When a surface O atom (bonded to 2 Si, and to Zr of the adsorbate; 1.4 Å below the adsorbate-free surface's top heavy atom) beside reacted Zr(NEtMe)4 (split into C9H24N3Zr (on O and Si) and C3H8N (on Si)) on dried amorphous SiO2, with strained, exposed Si and 1.4 free OH per nm² (coverage 0.69 per nm²) is calculated with r²SCAN+rVV10 (remark: one small patch, and a learned potential made the glass; the surface is metastable, as it has a lower form; other products may be lower), the shortest bond length O-Si is 1.67 Å, the longest bond length O-Si is 1.72 Å and the bond length O-Zr (to the adsorbate) is 2.58 Å.